Calculated properties

We ran DFT-PBEsol on the N interstitial at the coincidence-lattice interface between Si-terminated CoSi₂(111) and Ti(0001) (one solute atom per 0.86 nm², matched at 7:12 surface cells, rotated by 10.9°, Ti strained by -2.2% and -2.2%) (remark: not checked against measurements; an idealized interface, with no sites tried inside the Ti; the partner has distorted; it has slipped into the other material's first layer; the interface was relaxed in a higher electronic state) and found that its segregation energy from its most stable form, which pushes one Co off its site into an interstice, in bulk CoSi2 (negative if bound) (most stable site) is -5.23 eV.